The reaction Mo(NMe2)4 → C8H23MoN4* + H* (by C-H scission; Mo(NMe2)4 = tetrakis(dimethylamido)molybdenum) at a full inhibitor layer of (dimethylamino)trimethylsilane (bound by SiMe3(NMe2) → SiC5H14N* + ½ H2; 2.0 per nm²) on clean (110) surface of tungsten (simulation cell cross-section 1.48 nm²) was studied in r2SCAN+rVV10 (remark: an unconfirmed saddle), where its Bader charge on the reacting W atom in the transition state equals 0.15 e, its Bader charge on the reacting C atom in the transition state equals 0.17 e and its Bader charge on the reacting H atom in the transition state equals -0.23 e.